First-principles data

Within MS-B86bl, Mg8LaAg4 [I4/mmm] (remark: doubtful: it includes the strain energy of another functional's geometry) is found to have an enthalpy of formation of -0.24 eV/atom.
Rh3Sn [I4/mmm] was studied in SevenNet-l3i5 (machine-learned potential), where its enthalpy of formation equals -0.28 eV/atom.
Within SevenNet-0 (machine-learned potential), ordered ZnZr0.5Ti0.5SnO5 [Cm] is found to have an enthalpy of formation of -2.13 eV/atom.
Within TPSS, CoPd3Zr2Si4 [C222] (remark: doubtful: it includes the strain energy of another functional's geometry) is found to have an enthalpy of formation of -0.80 eV/atom.
Within r²SCAN+rVV10, a sheet of HfSbTe4 [C2/m] (1 layer) (remark: doubtful: it includes the strain energy of another functional's geometry) is found to have an enthalpy of formation of -0.40 eV/atom.
Within HSE06, Rh2InP [Pmmn] (remark: doubtful: it includes the strain energy of another functional's geometry) is found to have an enthalpy of formation of -0.86 eV/atom.
Within SevenNet-0 (machine-learned potential), Sc6ZnSb2 [P-62m] is found to have an enthalpy of formation of -0.65 eV/atom.
ZrMn6AlSn5 [P-6m2] was studied in r2SCAN (remark: doubtful), where its enthalpy of formation equals -0.17 eV/atom.
Within rVV10, a 2D slab of ordered Hf0.4Zr0.6S1.4Se0.6 [Cm] (1-layer slab) is found to have an enthalpy of formation of -1.48 eV/atom.
Within r2SCAN, BaAgI3 [C2/m] is found to have an enthalpy of formation of -1.49 eV/atom.
NaGdSe2 [R-3m] was studied in MACE-MPA-0 (machine-learned potential), where its enthalpy of formation equals -1.73 eV/atom.
ordered InTe0.5S0.5 [Pmn21] was studied in PBEsol, where its enthalpy of formation equals -0.36 eV/atom.